Simulation summary

FeZnCu4Ge2S8 in Amm2, no. 38, temp. 300 K | DFT (r2SCAN) | median MFP of heat-carrying phonons: 170 nm | median vg of heat-carrying phonons: 2.7 km/s | median relaxation time of heat-carrying phonons: 60 ps
AsSe2 in C2/m, electrons | HSE06 + SOC | Seebeck coefficient (1e+18 cm⁻³ doping, 600 K): -500 uV/K | Seebeck coefficient (1e+19 cm⁻³ doping, 600 K): -305 uV/K | Seebeck coefficient (1e+20 cm⁻³ doping, 600 K): -139 uV/K | Seebeck coefficient (1e+21 cm⁻³ doping, 600 K): -65 uV/K
tetradymite-type Bi2TeSe2 | HSE06 + SOC | intrinsic σ/τ along the a axis at 300 K: 0.048 ×10¹⁸ per Ω m s | intrinsic σ/τ along the a axis at 600 K: 0.93 ×10¹⁸ per Ω m s | intrinsic σ/τ along the a axis at 900 K: 3.0 ×10¹⁸ per Ω m s | relaxation-time-normalized electrical conductivity of the undoped crystal parallel to the c axis at 300 K: 0.0057 ×10¹⁸ per Ω m s | relaxation-time-normalized electrical conductivity of the undoped crystal parallel to the c axis at 600 K: 0.12 ×10¹⁸ per Ω m s | relaxation-time-normalized electrical conductivity of the undoped crystal parallel to the c axis at 900 K: 0.46 ×10¹⁸ per Ω m s
Ti2Rh in I4/mmm, Ti 2p core level, reference: titanium, in space group 194 | DFT (r2SCAN) | binding energy with respect to EF: 453.80 eV | core-level shift (CLS): 0.00 eV | core-level shift in the initial-state approximation: -0.13 eV | BE shift due to core-hole screening: 0.13 eV